{"compound": "AgBF4", "space_group": "Pnma", "system": "holes", "method": "r2SCAN+SOC", "remark": "The holes are so heavy that they may hop rather than move in bands, which the calculation assumes", "thermoelectric power (TEP) at 300 K with doping of 1e+18 per cubic centimetre [uV/K]": 832, "thermoelectric power (TEP) at 300 K with doping of 1e+19 per cubic centimetre [uV/K]": 634, "thermoelectric power (TEP) at 300 K with doping of 1e+20 per cubic centimetre [uV/K]": 435, "thermoelectric power (TEP) at 300 K with doping of 1e+21 per cubic centimetre [uV/K]": 237}
{"compound": "TlErSe2", "space_group": "R-3m, rhombohedral", "system": "positive charge carriers (holes)", "method": "HSE06", "thermoelectric power (TEP) at 300 K with doping of 1e+18 per cubic centimetre [uV/K]": 333, "thermoelectric power (TEP) at 300 K with doping of 1e+19 per cubic centimetre [uV/K]": 152, "thermoelectric power (TEP) at 300 K with doping of 1e+20 per cubic centimetre [uV/K]": 43}
{"compound": "ZnSnO2", "space_group": "C2/m, monoclinic", "system": "positive charge carriers (holes)", "method": "r2SCAN+SOC", "thermoelectric power (TEP) at 300 K with doping of 1e+18 per cubic centimetre [uV/K]": 716, "thermoelectric power (TEP) at 300 K with doping of 1e+19 per cubic centimetre [uV/K]": 518, "thermoelectric power (TEP) at 300 K with doping of 1e+20 per cubic centimetre [uV/K]": 320, "thermoelectric power (TEP) at 300 K with doping of 1e+21 per cubic centimetre [uV/K]": 123}
{"compound": "BaLaAuSeS2", "space_group": "Cmcm, orthorhombic", "system": "positive charge carriers (holes)", "method": "HSE06+SOC", "thermoelectric power (TEP) at 300 K with doping of 1e+18 per cubic centimetre [uV/K]": 499, "thermoelectric power (TEP) at 300 K with doping of 1e+19 per cubic centimetre [uV/K]": 307, "thermoelectric power (TEP) at 300 K with doping of 1e+20 per cubic centimetre [uV/K]": 154, "thermoelectric power (TEP) at 300 K with doping of 1e+21 per cubic centimetre [uV/K]": 58}
{"compound": "ordered Cd0.5Zn0.5SnAs2", "space_group": "I-4, tetragonal", "system": "n-type conduction", "method": "r2SCAN+SOC", "remark": "The undoped crystal's own electrons and holes change the coefficient by 10 μV/K or more up to 10¹⁸ per cm³ at 600 K and up to 10¹⁸ at 900 K, and the second set's often at heavier doping and lower temperature too. Those values hang on the gap, and on giving electrons and holes the same relaxation time. r2SCAN usually makes a gap too narrow. HSE06 gives these bands a gap of 0.45 eV", "thermoelectric power (TEP) at 300 K with doping of 1e+18 per cubic centimetre [uV/K]": -68, "thermoelectric power (TEP) at 300 K with doping of 1e+19 per cubic centimetre [uV/K]": -35}
{"compound": "Na2W4O13", "space_group": "C2/m, monoclinic", "system": "n-type conduction", "method": "HSE06+SOC", "thermoelectric power (TEP) at 300 K with doping of 1e+18 per cubic centimetre [uV/K]": -554, "thermoelectric power (TEP) at 300 K with doping of 1e+19 per cubic centimetre [uV/K]": -356, "thermoelectric power (TEP) at 300 K with doping of 1e+20 per cubic centimetre [uV/K]": -161, "thermoelectric power (TEP) at 300 K with doping of 1e+21 per cubic centimetre [uV/K]": -24}
{"compound": "PbZr3O7", "space_group": "P21/m", "system": "electrons", "method": "r2SCAN+SOC", "thermoelectric power (TEP) at 300 K with doping of 1e+18 per cubic centimetre [uV/K]": -535, "thermoelectric power (TEP) at 300 K with doping of 1e+19 per cubic centimetre [uV/K]": -339, "thermoelectric power (TEP) at 300 K with doping of 1e+20 per cubic centimetre [uV/K]": -158, "thermoelectric power (TEP) at 300 K with doping of 1e+21 per cubic centimetre [uV/K]": -32}
{"compound": "BaGa2O3S", "space_group": "Imm2, orthorhombic", "system": "n-type conduction", "method": "HSE06+SOC", "thermoelectric power (TEP) at 300 K with doping of 1e+18 per cubic centimetre [uV/K]": -359, "thermoelectric power (TEP) at 300 K with doping of 1e+19 per cubic centimetre [uV/K]": -174, "thermoelectric power (TEP) at 300 K with doping of 1e+20 per cubic centimetre [uV/K]": -50}
{"compound": "AgAl3As2Se2", "space_group": "P-4m2, tetragonal", "system": "positive charge carriers (holes)", "method": "HSE06+SOC", "thermoelectric power (TEP) at 300 K with doping of 1e+18 per cubic centimetre [uV/K]": 526, "thermoelectric power (TEP) at 300 K with doping of 1e+19 per cubic centimetre [uV/K]": 339, "thermoelectric power (TEP) at 300 K with doping of 1e+20 per cubic centimetre [uV/K]": 189, "thermoelectric power (TEP) at 300 K with doping of 1e+21 per cubic centimetre [uV/K]": 73}
{"compound": "SrPdP2O7", "space_group": "Imma, orthorhombic", "system": "positive charge carriers (holes)", "method": "r2SCAN+SOC", "remark": "The undoped crystal's own electrons and holes change the coefficient by 10 μV/K or more up to 10¹⁹ per cm³ at 900 K, and the second set's often at heavier doping and lower temperature too. Those values hang on the gap, and on giving electrons and holes the same relaxation time. r2SCAN usually makes a gap too narrow. HSE06 gives these bands a gap of 2.55 eV", "thermoelectric power (TEP) at 300 K with doping of 1e+18 per cubic centimetre [uV/K]": 666, "thermoelectric power (TEP) at 300 K with doping of 1e+19 per cubic centimetre [uV/K]": 468, "thermoelectric power (TEP) at 300 K with doping of 1e+20 per cubic centimetre [uV/K]": 267, "thermoelectric power (TEP) at 300 K with doping of 1e+21 per cubic centimetre [uV/K]": 52}
{"compound": "CaC2-III", "system": "n-type conduction", "method": "r2SCAN+SOC", "thermoelectric power (TEP) at 300 K with doping of 1e+18 per cubic centimetre [uV/K]": -491, "thermoelectric power (TEP) at 300 K with doping of 1e+19 per cubic centimetre [uV/K]": -296, "thermoelectric power (TEP) at 300 K with doping of 1e+20 per cubic centimetre [uV/K]": -122, "thermoelectric power (TEP) at 300 K with doping of 1e+21 per cubic centimetre [uV/K]": -31}
{"compound": "ordered Ba0.5Ca0.5CrO4", "space_group": "P-3m1, trigonal", "system": "n-type conduction", "method": "HSE06+SOC", "thermoelectric power (TEP) at 300 K with doping of 1e+18 per cubic centimetre [uV/K]": -763, "thermoelectric power (TEP) at 300 K with doping of 1e+19 per cubic centimetre [uV/K]": -564, "thermoelectric power (TEP) at 300 K with doping of 1e+20 per cubic centimetre [uV/K]": -367, "thermoelectric power (TEP) at 300 K with doping of 1e+21 per cubic centimetre [uV/K]": -174}